Calculated properties

the gas-phase dissociation SnMe3(NSi2H6) → SnMe2(NSi2H6) + CH3 by r2SCAN-D4//ωB97X-D3(BJ) (remark: not checked against measurements) → dissociation energy at 0 K 2.65 eV
gaseous GaCl2(OH), name: dichloro(hydroxo)gallium by ωB97M-V//ωB97X-D3(BJ) → proportion of Ga 4s character in the extra electron's orbital in the optimised anion structure 37 %, proportion of Cl 3p character in the extra electron's orbital in the optimised anion structure 23 %, proportion of Ga 4p character in the extra electron's orbital in the optimised anion structure 21 %, proportion of O 2p character in the extra electron's orbital in the optimised anion structure 9 %, portion of the geometry-optimised anion's extra-electron orbital falling outside the shells occupied in the free atoms 8 %, r$_{rms}$ of the extra electron's orbital in the relaxed anion 2.0 Å
Ge(110) slab with H atoms on the remaining surface sites, band of the rock of SiH2 bonded to C and Ge (mixed with the rock of CH3 bonded to Si; one mode per cell) at the reacting site after the step SiH3CH3(g) → SiH2CH3* + H* (at two bonded surface atoms (bare Ge and bare Ge)), 1.4 nm² cell by rev-vdW-DF2 (remark: not checked against measurements; the product may have lower forms) → out-of-plane IR intensity per cell 0.2 km/mol
gas-phase electron-impact dissociative ionization CHFBr$_{2}$ + e⁻ → F⁺ + CHBr$_{2}$ + 2e⁻ by ωB97M-V//ωB97X-D3(BJ) → 0 K thermochemical threshold energy 22.06 eV
beta-silicon nitride, Se-for-N substitution ($\mathrm{Se_{N}}$), on the N site with 3 Si neighbours at a mean 1.74 Å, net spin 0 μB at charge +1 and 1 μB at charge 0, in a metastable form at charge 0 by r2SCAN + one-dimensional multiphonon theory with HSE06 coupling (remark: one charge is never the lowest (negative U); from an extrapolated curve; near or past the s-wave limit, so it only shows fast capture; such values missed their lab check badly, and real capture can be far faster) → direct multiphonon-emission cross section for conduction-band electron capture at 300 K, q = +1 1.7e-12 cm²
zinc-blende InSb (space group F-43m), Si on Sb's site, with the pure elements as reservoirs by HSE (remark: an unsure finite-size correction; not checked against measurements) → formation energy for E$_{F}$ in the middle of the band gap 1.21 eV, lowest-formation-energy charge state at midgap -1 e, defect formation energy of the -1 charge state for E$_{F}$ at the valence band edge 1.39 eV
second transition state of the Si-N bond-breaking wet-etch reaction of Si(NH$_{2}$)$_{2}$(OH)-NHSiH$_{3}$ (SiN_x cluster model) with aqueous OH⁻, 1 further explicit water, etchant at 1 mol/L, associative path; at this point: Si-N breaks and 2 H transfers by B3LYP-D4/C-PCM → Si(central)–N(leaving) bond length 2.037 Å, imaginary frequency (absolute value) 1006 1/cm
(Al, F) co-doped rutile TiO$_{2}$ with 1 Al replacing Ti and 1 F replacing O in 8 formula units, lowest arrangement found, (101) film clamped to the lattice of MoO2, space group P1, the ideal rutile cell's axes, single domain at 0 K and fixed strain by r2SCAN+rVV10 with PBEsol's Born charges and ε∞ (remark: this method missed its lab check; functionals disagree on how polar it is; for one orientation of the dopants; the cell is polar, so this may be a frozen ferroelectric's response; undoped rutile TiO2 comes out much too soft) → lowest principal static dielectric constant 76.9, principal static dielectric constant ε$_{2}$ (ε$_{1}$ ≤ ε$_{2}$ ≤ ε$_{3}$) 175, largest principal static dielectric constant 213
Pbcn Hf$_{0.5}$Zr$_{0.5}$O$_{2}$ (011) slab in vacuum (8 cation layers), indexed on a 4.9 × 5.7 × 5.2 Å cell, Hf and Zr in alternate planes, bare by HSE06 on r2SCAN+rVV10 geometries (remark: not checked against measurements) → surface formation energy (mean of both faces) 1.60 J/m2, ΔE vs. bulk monoclinic (P21/c) 560.5 meV per cation, polymorph energy of the bulk from which the slab was cut, measured from the monoclinic (P21/c) bulk 84.1 meV per cation, magnitude of the vacuum potential step across the slab 0.29 eV
decomposition of adsorbed Al(N(CH$_{3}$)$_{2}$)Cl to adsorbed AlCl and N(CH$_{3}$)$_{2}$ on the Al/Ir termination of IrAl(110) by harmonic transition-state theory on rev-vdW-DF2 (remark: this method missed its lab check on barriers) → log10 k$_{fwd}$ (s⁻¹) at 200 °C 4.0, log10 k$_{fwd}$ (s⁻¹) at 300 °C 5.5, log10 k$_{fwd}$ (s⁻¹) at 400 °C 6.5, log10 of the reverse rate constant in s⁻¹ at 300 °C, per site at unit coverages 9.8
gold (space group Fm-3m), isolated 0.95 nm thick (111) slab, 4 atomic layers, 300 K, current along [10-1] by r²SCAN (remark: not checked against measurements) → ballistic conductance per width G/W at -0.2 eV relative to the Fermi level 11.2 G₀/nm, ballistic conductance per width G/W at -0.1 eV relative to the Fermi level 11.4 G₀/nm, ballistic conductance per width G/W at +0.1 eV relative to the Fermi level 11.8 G₀/nm, ballistic conductance per width G/W at +0.2 eV relative to the Fermi level 11.9 G₀/nm
the gas-phase ion-pair formation e⁻ + Ir(PH3) → Ir⁻ + PH3⁺ + e⁻ by PBE0-D3(BJ)//ωB97X-D3(BJ) (remark: not checked against measurements) → 0 K thermochemical threshold energy 10.41 eV
wurtzite MgO with 3 Be for Mg in 16 formula units, one quasi-random cell, stress-free, space group P1 by r2SCAN+rVV10 (remark: not checked against measurements; the wurtzite cell's phonons weren't tested) → length of the shortest cell axis 3.358 Å, intermediate unit-cell length 3.370 Å, largest of the lattice constants a, b and c 4.236 Å, V$_{f}$.u. 20.60 Å3, maximum ionic displacement relative to the ideal sites 0.57 Å
4H-silicon carbide, S-for-Si substitution ($\mathrm{S_{Si}}$), on the quasi-cubic site of Si, net spin 1 μB at charge -1 and 0 μB at charge -2 by HISS (remark: such barriers missed their lab check, and real ones can be far lower) → height of the crossing point above the initial-state minimum in the configuration coordinate diagram, electron capture at q = -1 0.03 eV, electron capture barrier from Marcus theory (initial charge state -1) 0.03 eV
scandium-doped Hf$_{0.5}$Zr$_{0.5}$O$_{2}$ in the polar Pca2_1 phase, Sc on 6.25% of cation sites with compensating V_O on 1.56% of O sites, (111) film at +3% biaxial strain, one quasi-random Hf15Zr15Sc2O63 cell, single domain, axis 1 the long one and 3 along the polarization as counted from fluorite by r2SCAN+rVV10 (remark: not checked against measurements) → clamped-film piezoelectric coefficient d$_{33}$,f along the film normal 2.74 pm/V
an isolated pair of neutral Al and V atoms, lowest electronic state found, relative to the separate atoms by scalar-relativistic PBE0 (remark: not checked against measurements) → interaction energy at a separation of 0.45 Å 877.6 eV, interaction energy at a separation of 0.5 Å 646.9 eV, interaction energy at a separation of 0.6 Å 380.9 eV, interaction energy at a separation of 0.7 Å 244.5 eV, interaction energy at a separation of 0.8 Å 163.1 eV, interaction energy at a separation of 0.9 Å 106.0 eV